Compound; Symmetry; Functional; Result
tetragonal Hf₃Rh₂Bi₂; I4/mmm, No. 139; r2SCAN meta-GGA; "density ρ 12.19 g/cc; E_hull (compound itself excluded from the hull) 90 meV/atom; cohesive energy (E_coh) 5.50 eV atom⁻¹; DOS at the Fermi level 0.57 per eV per atom"
NaTaNb12O33; Pmmm; r2SCAN meta-GGA; "density ρ 4.26 g/cc; E_hull (compound itself excluded from the hull) 32 meV/atom; cohesive energy (E_coh) 6.69 eV atom⁻¹"